First-principles data

At the r2SCAN+rVV10 level, (2,4-dimethylpentadienyl)(ethylcyclopentadienyl)ruthenium adsorbed on clean (001) surface of C54-TiSi2 (A = 1.57 nm² per cell) (remark: the adsorbed molecule has a nearly broken bond; the slab has a lower form) shows a shortest distance from the molecule's Ru to the surface's Si of 2.35 Å, a shortest distance from the molecule's C to the surface's Ti of 2.20 Å, a shortest distance from the molecule's C to the surface's Si of 2.02 Å, an elongation of the molecule's most stretched Ru-C bond on adsorption of 111 % and a net Bader charge of the adsorbed molecule of -1.52 e.